Computed values

PBEsol run on tetragonal Fe2IrZn intermetallic in P4/mmm, #123 (remark: without LO-TO splitting) finished: ω_max(Γ) = 265 cm^-1
SOGGA run on Ru2Ni4Al3Ge3 in I4/mmm finished: density of states within about 0.4 eV of the Fermi energy = 0.429 states/eV per atom
PET-MAD-S 1.6 (machine-learned potential) run on tetragonal strontium magnesium platinum germanide (SrMgPtGe2) in I-4m2, #119 finished: stiffness matrix element C44 = 50.35 GPa, ν (Hill average) = 0.262, longitudinal acoustic velocity (polycrystalline average) = 4.161 km/s, aggregate shear-wave velocity V_S = 2.363 km/s, elastic-constant Debye temperature T_D = 285.8 K
optB88-vdW run on tetragonal strontium magnesium oxide (SrMgO2) in P4/nmm, #129, using the BaMgO2 cell parameters finished: theoretical energy band gap = 2.68 eV
r2SCAN run on Ti2CSi in P63/mmc, +0.5% biaxial strain in the (0001) plane finished: V/N = 12.9 Å3/atom
revPBE0 run on Ga3YN4 in R3m finished: theoretical energy band gap = 3.21 eV
PBEsol run on Sn2Ge3Se6 in C2 finished: density of states within about 0.4 eV of the Fermi energy = 0.364 states/eV per atom
MACE-MPA-0 (machine-learned potential) run on monoclinic HfMnFe6Al4 intermetallic in C2/m, #12 (remark: doubtful: the cell and its end members may not have kept one structure) finished: mixing enthalpy with respect to Cmmm MnFe3Al2 and Cmmm HfFe3Al2 = 11.22 meV atom⁻¹
PBEsol run on NbSi3C4 in Cm finished: V/N = 11.3 Å3/atom
r2SCAN run on rhombohedral zinc manganese fluoride (ZnMnF6) in R-3, #148, using the ZnIrF6 cell parameters finished: lowest zone-center optical phonon frequency (negative if imaginary) = 108.0 cm^-1
GAM run on antiperovskite Sr3NSb in Pm-3m, #221 finished: V/N = 29.5 Å3/atom
r2SCAN run on Sr2Hf3O8 in C2/m finished: theoretical energy band gap = 4.85 eV